First-principles data

Crystal; System; Method; Remark; Segregation energy relative to the most stable site in bulk Cu (negative = favourable) [eV]
diffusion of S along the coincidence interface between Cu(111) and N-terminated TiN(111); 4:3 heterointerface supercell, azimuthal angle 30°, misfit strain of -2.4% and -2.4% accommodated in TiN; RPBE; "the same calculation in r2SCAN missed its lab check; an idealized interface"; -0.18
H diffusion along the Σ11 (113)[1-10] symmetric tilt grain boundary in fcc Cu; -; PBEsol; the same calculation in r2SCAN missed its lab check; -0.10
N diffusion along the coincidence interface of Cu(111) with bcc Ta(110); coincidence lattice with 14:10 surface cells, θ = 10.2°, ε(Ta) = 3.1%, -2.7%; PBEsol; "the same calculation in r2SCAN missed its lab check; an idealized interface; the defect probably lies lower away from the interface"; -4.44
Co diffusion along the coincidence interface of Cu(111) with Ta-terminated trigonal Ta2N(0001); 13:9 heterointerface supercell, azimuthal angle 13.9°, misfit strain of -1.2% and -1.2% accommodated in Ta2N; r²SCAN; "this method missed its lab check; an idealized interface"; -0.28
Mg diffusion along the Cu(111)/Si-terminated 3C-SiC(111) coincidence interface; 13:9 heterointerface supercell, azimuthal angle 13.9°, misfit strain of -1.4% and -1.4% accommodated in SiC; r²SCAN; "this method missed its lab check; an idealized interface"; -0.27
Cl diffusion along the coincidence interface of Cu(111) with Ta-terminated rock-salt TaN(111); matched at 13:9 surface cells, rotated by 13.9°, TaN strained by -2.3% and -2.3%; RPBE; "the same calculation in r2SCAN missed its lab check; an idealized interface"; -0.73
interphase-boundary diffusion of W along coincidence-matched Cu(111)/β-Si3N4(0001); 9:1 heterointerface supercell, azimuthal angle 0°, misfit strain of -0.3% and -0.3% accommodated in Si3N4; r²SCAN; "this method missed its lab check; an idealized interface"; -0.59
C diffusion along the coincidence interface of Cu(111) with two sheets of 2H-MoS2; 19:12 heterointerface supercell, azimuthal angle 6.6°, misfit strain of -0.2% and -0.2% accommodated in MoS2; r2SCAN+rVV10; "the same calculation in r2SCAN missed its lab check; an idealized interface"; -0.23
Co diffusion along the coincidence interface of Cu(111) with Al-terminated wurtzite AlN(0001); 13:9 heterointerface supercell, azimuthal angle 13.9°, misfit strain of -2.2% and -2.2% accommodated in AlN; r²SCAN; "this method missed its lab check; an idealized interface"; -0.01
Mn diffusion along the Cu(111)/O-terminated α-Al2O3(0001) coincidence interface; 13:4 heterointerface supercell, azimuthal angle 13.9°, misfit strain of -4.2% and -4.2% accommodated in Al2O3; RPBE; "the same calculation in r2SCAN missed its lab check; an idealized interface; metastable, as the host can rebuild around the defect"; -2.55